Computed values

DFT-HSE06 predicts that SnAlIn (F$\bar{4}$3m) has a theoretical E$_g$ of 0.0 eV.
DFT-HSE06 gives CrAgCaCl$_6$ (P$\bar{3}$1c) a theoretical E$_g$ of 3.2 eV.
r2SCAN+rVV10 predicts that CrZn$_2$Cs$_2$Te$_4$ (C2/m) has a theoretical E$_g$ of 1.3 eV.
DFT-HSE06 predicts that Ca$_3$SbP (R3c) has a theoretical E$_g$ of 2.0 eV.
DFT-HSE06 predicts that PtMn$_2$Se$_6$ (C2/m) has a theoretical E$_g$ of 0.3 eV.
DFT-HSE06 gives C$_8$H$_6$S$_2$ (P2$_1$/c) a theoretical E$_g$ of 3.2 eV.
DFT-HSE06 predicts that AgYRaS$_3$ (C2/m) has a theoretical E$_g$ of 2.0 eV.
DFT-HSE06 gives NaTi$_2$P$_4$O$_{14}$ (P1) a theoretical E$_g$ of 1.8 eV.
DFT-r2SCAN predicts that FeSc$_2$ (P$\bar{1}$) has a theoretical E$_g$ of 0.0 eV.
DFT-HSE06 predicts that C$_9$H$_{11}$Cl$_3$N$_6$Pt (P2$_1$/m) has a theoretical E$_g$ of 3.6 eV.
DFT-HSE06 gives C$_{28}$H$_{18}$N$_4$O$_4$S$_4$ (P$\bar{1}$) a theoretical E$_g$ of 1.9 eV.
DFT-HSE06 predicts that C$_{16}$H$_{28}$CuN$_4$O$_{14}$ (P$\bar{1}$) has a theoretical E$_g$ of 4.4 eV.